FeRhSr₂Si₂ [P-4m2, tetragonal] was studied in r2SCAN meta-GGA, where its calculated band gap equals 0.00 eV.

C4H9P7 [P21/m] was studied in revPBE0, where its calculated band gap equals 2.79 eV.

Within HSE06 hybrid DFT, Co₆VNb [P-6m2, hexagonal] is found to have a calculated band gap of 0.00 eV.

Ga₂BN₃ [Imm2, orthorhombic] (under an applied pressure of 10 GPa) was studied in GW (G0W0 from HSE06), where its calculated band gap equals 4.54 eV.

TeP₂ [P-3m1, trigonal] (under an applied pressure of 1 GPa) was studied in optB88-vdW, where its calculated band gap equals 0.00 eV.

Within HSE06 hybrid DFT, Al₅Rh₂Nb [Cm, monoclinic] is found to have a calculated band gap of 0.00 eV.

In3BN2P2 [P3m1] (at 3 GPa) was studied in r2SCAN+D3(BJ), where its calculated band gap equals 0.00 eV.

Within HSE06 hybrid DFT, LiNbO3-type ZnGeO₃ is found to have a calculated band gap of 3.63 eV.